Calculated properties

We ran r²SCAN on Ru3Pt (Pm-3m) and found that its formation energy is 0.06 eV per atom.
We ran r²SCAN on ZrRuPdGa (I$\bar{4}$m2) and found that its resistivity from phonons at 300 K (in the basal plane) is 102.4 μΩ cm, its resistivity from phonons at 300 K (along c) is 7.226 μΩ cm, its electron-phonon coupling constant λ is 0.286 and its electrons' mean free path at 300 K is 9.451 nm.
We ran PET-OMAD-S (machine-learned potential) on La$_{4}$N$_{2}$Te$_{3}$ (C2/c) and found that its volume is 28.2 Å³ per atom.
When Ga$_{6}$PSb$_{5}$ (P3m1) is calculated with r²SCAN (remark: metallic, and in good metals electrons carry most of the heat; the lattice part leaves out scattering by electrons, so may be too high), the lowest optical phonon at the zone centre (negative if imaginary) is 31.55 cm⁻¹, the mean lattice thermal conductivity at 300 K is 17.16 W/(m K), the lattice thermal conductivity across the c axis at 300 K is 19.16 W/(m K) and the mean lattice thermal conductivity at 300 K with a single isotope of each element is 17.51 W/(m K).
When FeCd$_{2}$Ag (P4/mmm) is calculated with HSE12s (remark: doubtful), the bulk modulus is 68 GPa.
We ran r²SCAN on vacancy-ordered double perovskite cesium hexaiodotellurate(IV) (remark: without LO-TO splitting) and found that its highest zone-center phonon frequency is 156 cm⁻¹.
When Ti$_{3}$InAl$_{2}$ (P4/mmm) is calculated with r²SCAN, the density of states within about 0.2 eV of the Fermi level is 0.754 states/eV per atom, the Drude plasma energy (mean over directions) is 4.204 eV, the Drude plasma energy (in the basal plane) is 4.887 eV, the Drude plasma energy (along c) is 2.292 eV, the resistivity times mean free path, ρλ (mean over directions) is 11.71 10⁻¹⁶ Ω m² and the resistivity times mean free path, ρλ (in the basal plane) is 8.633 10⁻¹⁶ Ω m².
When HfZrS$_{4}$ (P2/m) (-1% strain applied along the [010] axis) is calculated with SevenNet-0+D3(BJ) (machine-learned potential), the volume is 21.5 Å³ per atom.
When Cs2RbGaF6 (C2/m) is calculated with DD-r2SCANH, the calculated band gap is 11.88 eV.
We ran r²SCAN on Fr2MnI2Cl4 (I4/mmm) (+1% biaxial strain in the (001) plane, other dimensions held) (remark: without LO-TO splitting) and found that its highest zone-center phonon frequency is 340 cm⁻¹.
When LiLuPtSn (F-43m) is calculated with GGA-PBEsol, the static dielectric constant is 24.9.
When NaLi3Be2TeS3 (Cm) is calculated with r2SCAN+rVV10, the formation energy is -1.19 eV per atom.
When HfPtSi (P6$_{3}$mc) is calculated with PET-OMat-S (machine-learned potential), the bulk modulus is 165 GPa.
We ran r²SCAN on K$_{2}$GeCl$_{6}$ (I4/m) and found that its lowest optical phonon at the zone centre (negative if imaginary) is 23.02 cm⁻¹, its mean electronic relative permittivity is 2.827 and its long-wavelength refractive index (mean over directions) is 1.681.
We ran HSE on GeSnS$_{2}$Se$_{2}$ (Pm) and found that its calculated smallest direct gap is 1.137 eV.
We ran PET-OMat-S+D3(BJ) (machine-learned potential) on Al$_{5}$AsSb$_{4}$ (I$\bar{4}$) (remark: without LO-TO splitting) and found that its highest zone-center phonon frequency is 335 cm⁻¹.
We ran r²SCAN on W3Mo5 (Im-3m) and found that its density of states within about 0.2 eV of the Fermi level is 0.501 states/eV per atom.
We ran PET-OMat-S+D3(BJ) (machine-learned potential) on stannite-type Cu$_{2}$ZnSiTe$_{4}$ and found that its volume is 26.0 Å³ per atom.
When BeZn3S4 (P-43m) is calculated with HSE, the calculated smallest direct gap is 4.036 eV and the hole mass (harmonic mean over directions) is 0.459 m_e.
We ran GGA-PBEsol on KCuS (Pnma) and found that its shear modulus (Hill average) is 5.23 GPa, its Young's modulus (Hill average) is 14.37 GPa, its Poisson's ratio (Hill average) is 0.374, its longitudinal speed of sound in a polycrystal is 3.160 km/s and its transverse speed of sound in a polycrystal is 1.419 km/s.
When ZnCd$_{3}$Te$_{4}$ (P3m1) is calculated with r2SCAN+D3(BJ)-ATM, the mean electron effective mass is 0.10 electron masses.
We ran GGA-PBEsol on Li$_{5}$AgCu$_{4}$ (Cmmm) (-1.5% strain applied along the [100] axis) and found that its volume is 13.3 Å³ per atom.
We ran rigid-ion Morse (force field) on SrMg$_{2}$Ti$_{2}$O$_{7}$ (Imm2) (remark: doubtful) and found that its bulk modulus is 165 GPa.
We ran PBEsol+U on Al$_{6}$WO$_{12}$ (R$\bar{3}$) (remark: doubtful) and found that its hole mass (harmonic mean over directions) is 0.985 m_e.
When lanthanum mononitride (LaN) (P6$_{3}$/mmc) (with the lattice vectors of YN) is calculated with HSE, the calculated band gap is 0.00 eV.
When Pb2Ge3C (Cm) (at 4 GPa) is calculated with r²SCAN, the lattice constant a is 13.18 Å, the lattice constant b is 3.971 Å, the lattice constant c is 5.730 Å, the density is 7.865 g/cm³, the mean distance to the nearest neighbour is 2.232 Å and the shortest distance from Ge to its first shell of neighbours is 1.946 Å.
When TaAu (P4/nmm) is calculated with MS-PBEl, the density of states within about 0.2 eV of the Fermi level is 0.939 states/eV per atom and the mean Fermi velocity is 3.041 10⁵ m/s.
When Ta2NbCN2 (Pm) (+4.5% shear strain between [100] and [010]) is calculated with HSE, the density of states within about 0.2 eV of the Fermi level is 0.169 states/eV per atom, the energy relative to the unstrained cell is 12.05 meV/atom and the shear stress is 7.327 GPa.
We ran PET-OMAD-S+D3(BJ) (machine-learned potential) on Cs$_{3}$RbBr$_{4}$ (Cmmm) (+2% strain applied along the [001] axis) and found that its volume is 42.4 Å³ per atom.
We ran AM05 on Sb4TeSe5 (Cm) (remark: doubtful: the gap is so narrow that the bands may be inverted) and found that its hole mass (harmonic mean over directions) is 0.215 m_e.
When ZrGeO4 (I-4m2) is calculated with HSE, the calculated smallest direct gap is 5.194 eV.
We ran r²SCAN on In$_{2}$Al$_{2}$PSb$_{3}$ (R3m) (remark: doubtful) and found that its lattice thermal conductivity along the c axis at 300 K is 4.566 W/(m K).